Simulation summary

1. Cu (111), bare, hydridodimethylaluminium adsorbed on a full inhibitor layer of aniline (bound by aniline → C6H6N* + ½ H2; 5.4 per nm²), 1.48 nm² cell, gas at 10 Pa: transition-state theory on r2SCAN+rVV10 (remark: not checked against measurements; with estimated vibrations) log10 of the equilibrium fractional coverage by the intact molecule, ignoring reactions (250 °C) -8.3
2. Si(100)-(2×1), with one H on each dimer atom, carrying the product of RuO4 → RuO3* + O* (with further changes of bonds, opening one of the surface's Si-Si bonds, with one of its O inserted into a bond of the surface), H2 adsorbed, 1.18 nm² cell, gas at 10 Pa: transition-state theory on rev-vdW-DF2//r2SCAN+rVV10 (remark: not checked against measurements; the precursor's own reaction is doubtful; the reference surface relaxed to a lower form) log10 of the equilibrium fractional coverage by the intact molecule, ignoring reactions (250 °C) -7.6
3. W (110), bare, reaction Al(iBu)3 → Al(iBu)2* + iBu* (Al(iBu)3 = triisobutylaluminium) at a full inhibitor layer of butanethiol (bound by BuSH → C4H9S* + ½ H2; 6.1 per nm²), less one molecule per cell,, 1.48 nm² cell, gas at 10 Pa: transition-state theory on rev-vdW-DF2//r2SCAN+rVV10 (remark: not checked against measurements; from a constrained structure, not a true saddle; the final products' energy is unknown; the inhibitors move aside, over an unknown barrier; the reference layer relaxed to a lower form; with estimated vibrations) log10 of the net rate per site in s⁻¹, ignoring competing reactions (150 °C) -75.4, log10 of the net rate per site in s⁻¹, ignoring competing reactions (250 °C) -61.7, log10 of the net rate per site in s⁻¹, ignoring competing reactions (350 °C) -52.4
4. clean TiN(100), reaction [C4H10Si]H* + MoCl5 → [C4H10Si]MoCl4* + HCl at a full inhibitor layer of butylsilane (bound by SiH3(nBu) → SiC4H11* + ½ H2; 5.6 per nm²), 1.78 nm² cell, gas at 10 Pa: transition-state theory on r2SCAN+rVV10 (remark: not checked against measurements; a higher saddle may lie on the way; an unconfirmed saddle; other bonds change too; with estimated vibrations) log10 of the prefactor of the reaction from the adsorbed state in s⁻¹ (400 °C) 10.8